{"formula": "an O vacancy in amorphous In-Ga-Zn oxide (In:Ga:Zn = 1:1:4)", "xc": "HSE06", "remark": "a learned potential made the glass; not checked against measurements; the RPA puts such levels lower in energy", "standard deviation over samples of the transition level (+2/0, between each charge's most stable site) [eV]": 0.16}
{"formula": "gas-phase dissociation ZnMe(OMe) → ZnMe + OCH3", "xc": "CCSD(T)//ωB97X-D3(BJ)", "remark": "not checked against measurements", "bond dissociation energy at 0 K [eV]": 3.90}
{"formula": "P21/c HfO2 with 6.25% of the cations replaced by La, charge-balanced by O vacancies at 1.56% site concentration", "case": "film constrained in plane to the (111) net of the polar phase, biaxially strained by +2%, own lowest-energy orientation, alloy modeled by one Hf30La2O63 SQS", "xc": "r²SCAN+rVV10", "effective coordination number of La": 6.1, "mean bond length of La [Å]": 2.368, "effective coordination number of Hf": 6.6, "mean bond length of Hf [Å]": 2.124, "effective coordination number of O": 3.3, "mean bond length of O [Å]": 2.127}
{"formula": "amorphous SiO2 surface with an OH density of 4.1 nm⁻²", "case": "methoxo(methyl)bis(methylcyclopentadienyl)hafnium adsorbed on a full inhibitor layer of trimethoxy(propyl)silane (bound by Si(nPr)(OMe)3 + H* → SiC5H13O2* + CH4O; 2.8 per nm²), slab cell with a surface area of 1.45 nm²", "xc": "r²SCAN+rVV10", "remark": "not checked against measurements; one patch of a glass that a learned potential made; the slab has a lower form", "molecular adsorption energy (negative if bound) [eV]": -0.69}
{"formula": "monoclinic β-Ga2O3 (C2/m) with 8.33% of the Ga atoms replaced by Sn (3.2×10²¹ cm⁻³)", "case": "periodic supercell, dopant charge state q = 0, site next to 6 O, undoped r2SCAN cell parameters, site point group m, SOC not included", "xc": "r2SCAN", "remark": "not checked against measurements", "dopant scattering potential for electrons (rms matrix element times cell volume, between states 0.87 Å⁻¹ apart and 1.74 eV from the band edge) [eV Å³]": 59}
{"formula": "bare Cu(100) surface", "case": "ordered monolayer of the phosphonic acid C8H19O3P (R-PO(OH)2 → RPO3H* + ½ H2, R = octyl), areal density 3.94 nm⁻², 1-molecule supercell", "xc": "BEEF-vdW on rev-vdW-DF2 geometries", "remark": "this kind of calculation missed its lab check; such changes were mostly too negative", "change in work function on coating [eV]": -1.26}
{"formula": "CF2 adsorbed on Si(111), with one Cl on each top Si atom", "case": "coverage 0.87 per nm², intact", "xc": "rev-vdW-DF2//r²SCAN+rVV10", "remark": "not checked against measurements; at best metastable, as a reacted form is lower in r2SCAN+rVV10", "adsorption energy (negative if bound) [eV]": -0.11}
{"formula": "amorphous Al2O3 surface with an OH density of 7.2 nm⁻²", "case": "reaction GeCl4 → GeCl3* + Cl*, slab cell with a surface area of 1.11 nm²", "xc": "r²SCAN+rVV10", "remark": "a product has no bond to the surface, and might desorb; one patch of a glass that a learned potential made; the slab has a lower form", "length of the new Ge-O bond in the product [Å]": 1.74, "length of the new Cl-Al bond in the product [Å]": 2.15}